Calculated properties

TeSeO4 (Pmc21) by G₀W₀@r2SCAN → calculated minimum direct gap minus fundamental gap from G0W0, excluding exciton binding 0.05 eV
NaPb2Mg2V3O12 (I41/acd) by r2SCAN+U → bulk modulus B 100 GPa
Mn4Ga3Ge (manganese gallium germanide) (I4/mmm) by DFT-r2SCAN → max. atomic moment 3.42 μ_B, μ_0M_s 0.00 T, unsigned degree of spin polarisation at EF 0.00 %, E(lowest non-FM order) − E(FM) -114 meV per magnetic atom
Ba-Ir-Pt-Bi compound Ba6IrPtBi (P312) by r2SCAN+rVV10 → shear modulus 3 GPa, elastic modulus (E) 9 GPa